{"formula": "surface dissociation step CH₃CNHCH₂* + * → CH₃CNHCH* + H* on Co/Si-terminated CoSi₂(110)", "xc": "harmonic transition-state theory on r²SCAN+rVV10//rev-vdW-DF2", "remark": "the same calculation in rev-vdW-DF2 missed its lab check on barriers", "log10 of the forward rate constant in s⁻¹ at 200 °C": 5.9, "log10 of the forward rate constant in s⁻¹ at 300 °C": 7.3, "log10 of the forward rate constant in s⁻¹ at 400 °C": 8.3, "common logarithm of the rate constant of the back reaction in s⁻¹ per site, at 300 °C and unit coverages": 6.8}
{"formula": "amorphous In-Ga oxide (In:Ga = 2:1)", "case": "O atom (neighbours Ga at 1.93 Å (which has 5 O), In at 2.13 Å (5 O), In at 2.14 Å (5 O); 2.8 Å from the defect) at an O vacancy (charge 0; the missing O was bonded to 2 In and 1 Ga; nearest metals Ga at 1.7 Å, In at 1.9 Å, In at 2.4 Å, In at 3.0 Å and Ga at 3.1 Å), 1 eV broadening, energy scale calibrated to ZnO's measured peak", "xc": "LAK with a full core hole on r²SCAN geometries", "remark": "not checked against measurements; a learned potential made the glass", "oxygen K-edge photoabsorption cross section at peak 1 of 4 [Mb]": 0.83, "O K-edge XAS peak cross-section (peak 2 of 4) [Mb]": 0.63, "O K-edge XANES peak cross-section (peak 3 of 4) [Mb]": 0.72, "oxygen K-edge X-ray absorption cross section at peak 4 of 4 [Mb]": 0.44}
{"formula": "Al₃Ta(s) formation via TaI₅(g) + 3 Al(CH₃)₃(g) → Al₃Ta(s) + 2 C₂H₆(g) + 5 CH₃I(g)", "xc": "ωB97M(2) with measured sublimation enthalpies and rev-vdW-DF2's formation energy of the solid", "remark": "the same calculation in ωB97M-V missed its lab check", "ΔH(298 K) of reaction [eV]": 1.69}
{"formula": "hydroxyl-terminated hexagonal La₂O₃(0001) with a surface OH density of 10.0 nm⁻²", "case": "Hf atom (in C9H24HfN3; bonded to 3 N, and to 2 O of the surface) of the adsorbed product of the step O-H* + Hf(NEtMe)4 → O-Hf(NEtMe)3* + HNEtMe, surface concentration Γ = 0.83 nm⁻²", "xc": "r²SCAN ΔSCF on r²SCAN+rVV10 geometries", "remark": "not checked against measurements; one of several forms of this termination; the surface is metastable, as it has a lower form; the product may have lower forms; less sure for a transition metal in a compound", "initial-state effect on the Hf 4f7/2 BE shift, referenced to Hf with 4 N neighbours in gas-phase tetrakis(ethylmethylamido)hafnium [eV]": -0.62}